Computed values

hydroxylated α-Al2O3 (0001) facet with bridge-bonded OH at a surface concentration of 15.3/nm², F atom (in F4HMoO; bonded to Mo) of the adsorbed product of the step O-MoF5* + H2O → O-MoF4(OH)* + HF (earlier: MoF6 binds at O-H and loses F as HF), surface coverage 0.73 nm⁻²
functional: r²SCAN ΔSCF on r²SCAN+rVV10 geometries
remark: not checked against measurements; the product may have lower forms
F 1s initial-state shift vs. Mo-bound F in MoF6(g): -3.31 eV

amorphous Si3N4 bearing 4.3 NH2 groups and 4.3 NH groups per square nanometer, F atom (bonded to Cl; accepting an H bond from N; one of 3 alike) of intact adsorbed ClF3, surface coverage 0.86 nm⁻²
functional: r²SCAN ΔSCF on r²SCAN+rVV10 geometries
remark: not checked against measurements; one small patch, and a learned potential made the glass; the surface is metastable, as it has a lower form; at best metastable, as a reacted form is lower
initial-state part of the F 1s shift (relative to F bonded to Cl in gaseous ClF3, 1.71 Å from its heavy neighbour): -2.07 eV

clean (100) surface of silicon with p(2×2) ordering of buckled dimers, F atom (bonded to C, and to Si of the surface) of intact adsorbed CH3F, surface coverage 0.85 nm⁻²
functional: r²SCAN ΔSCF on r²SCAN+rVV10 geometries
remark: not checked against measurements
F 1s initial-state shift vs. C-bound F in CH3F(g): 3.05 eV

hydroxylated m-HfO2(-111) slab with 2.3 singly coordinated and 2.3 bridge-bonded OH groups per nm² of surface, F atom (bonded to N; one of 3 alike) of intact adsorbed NF3, surface coverage 0.76 nm⁻²
functional: r²SCAN ΔSCF on r²SCAN+rVV10 geometries
remark: not checked against measurements; at best metastable, as a reacted form is lower
F 1s initial-state shift vs. N-bound F in NF3(g): 0.54 eV